DFT results

At the r2SCAN meta-GGA level, the (100) surface of CaMgAu [Pnma] (ending in Ca over Mg) shows a tensile surface stress averaged over directions of 1.1 N/m.